Calculated properties

[HSE06-D3//r2SCAN+rVV10] Si(nPr)Cl3 adsorbed on α-cristobalite SiO2(101) with 4.9 single silanols per nm², coverage 0.61 per nm², intact (remark: the same calculation in r2SCAN+rVV10 missed its lab check): binding energy to the surface (negative if bound) = -0.71 eV